Simulation summary

We ran HSE06 on the (1 0 0) surface of KHS (potassium hydrosulfide) (No. 63) (9.3 Å film) and found that its specific surface energy is 0.1 J m-2. We ran PET-OMat-S (machine-learned potential) on the (1 0 0) surface of CdTe (cadmium telluride) (No. 59) (11.5 Å film) and found that its specific surface energy is 0.2 J m-2. When the (11-20) surface of zirconium tantalum tungsten carbide (ZrTa2WC4) (No. 160) (4.7 Å film) is calculated with HSE06 (remark: doubtful: it includes the strain energy of another functional's geometry), the specific surface energy is 3.4 J m-2. We ran MACE-MPA-0 (machine-learned potential) on the (1 0 0) surface of neodymium iridium silicide (NdIrSi3) (No. 107) (8.4 Å film) and found that its specific surface energy is 1.2 J m-2. We ran PBEsol on the (10-10) surface of zirconium palladium selenide (Zr6PdSe2) (No. 189) (12.9 Å film) and found that its specific surface energy is 1.4 J m-2. When the (1 0 0) surface of AlSb (aluminum antimonide) (No. 136) (11.2 Å film) is calculated with HSE06, the specific surface energy is 0.4 J m-2. We ran r²SCAN on the (0001) surface of hexagonal lanthanum bromide (20.0 Å film) and found that its specific surface energy is 0.3 J m-2. When the (1 0 0) surface of AcZnPO (No. 129) (14.3 Å film) is calculated with r2SCAN+D3(BJ) (remark: doubtful: it includes the strain energy of another functional's geometry), the specific surface energy is 1.1 J m-2. When the (0 1 0) surface of yttrium tin telluride (Y4SnTe4) (No. 12) (4.3 Å film) is calculated with PET-MAD-S 1.6 (machine-learned potential), the specific surface energy is 0.6 J m-2. We ran r²SCAN on the (100) surface of HgTl4S2 (P-1) (3.9 Å film) and found that its specific surface energy is 0.2 J m-2. When the (1 0 1) surface of Au2Sn intermetallic (No. 139) (17.0 Å film) is calculated with HSE06 (remark: doubtful: it includes the strain energy of another functional's geometry), the specific surface energy is 0.7 J m-2. When the (1 0 0) surface of Mg2LaPd intermetallic (No. 63) (10.7 Å film) is calculated with r2SCAN+SOC (remark: doubtful: it includes the strain energy of another functional's geometry), the specific surface energy is 1.0 J m-2. When the (11-20) surface of TlAsF6 (thallium hexafluoroarsenate) (No. 148) (11.3 Å film) is calculated with HSE06, the specific surface energy is 0.1 J m-2. We ran PBEsol on the (1 0 0) surface of strontium telluride (SrTe2) (No. 140) (6.9 Å film) and found that its specific surface energy is 0.5 J m-2. We ran HSE06 on the (010) surface of Ir5RhAl6 (Cmmm) (19.0 Å film) (remark: doubtful: it includes the strain energy of another functional's geometry) and found that its specific surface energy is 2.0 J m-2. We ran r²SCAN on the (1 1 0) surface of YScAgCu intermetallic (No. 99) (4.8 Å film) and found that its specific surface energy is 1.1 J m-2. We ran HISS on the (1 1 0) surface of In5Sn6 intermetallic (No. 12) (16.2 Å film) (remark: doubtful: it includes the strain energy of another functional's geometry) and found that its specific surface energy is 0.3 J m-2. We ran rMS-RPBEl on the (11-20) surface of BaPtAl2 intermetallic (No. 160) (8.7 Å film) (remark: doubtful: it includes the strain energy of another functional's geometry) and found that its specific surface energy is 0.8 J m-2. When the (10-10) surface of PdNi5 (P-62m) (3.8 Å film) is calculated with MEAM (force field), the specific surface energy is 1.8 J m-2. When the (1 1 0) surface of Co2Ni2GeSi3 (No. 42) (11.0 Å film) is calculated with BEEF-vdW (remark: doubtful: it includes the strain energy of another functional's geometry), the specific surface energy is 1.2 J m-2. When the (100) surface of Ca3Ag2F8 (P2/m) (20.0 Å film) is calculated with LDA (remark: doubtful: it includes the strain energy of another functional's geometry), the specific surface energy is 0.3 J m-2. When the (10-10) surface of ordered Ta0.5Nb0.5N (No. 189) (14.6 Å film) is calculated with PBEsol, the specific surface energy is 3.3 J m-2. When the (0 1 0) surface of Sc3NiZn2 intermetallic (No. 65) (13.7 Å film) is calculated with LDA (remark: doubtful: it includes the strain energy of another functional's geometry), the specific surface energy is 1.6 J m-2. We ran r²SCAN on the (1 0 0) surface of SrScPt2Zn intermetallic (No. 119) (4.2 Å film) and found that its specific surface energy is 1.1 J m-2.